{"formula": "Ta3Al5", "sg": "P4/mmm, No. 123", "xc": "r2SCAN", "remark": "doubtful", "DOS within ~0.2 eV of EF [states/eV per atom]": 0.356}
{"formula": "GdMo4Si2", "sg": "P4_2/mnm, No. 136", "xc": "PBE+U", "volume [A^3/atom]": 17.1}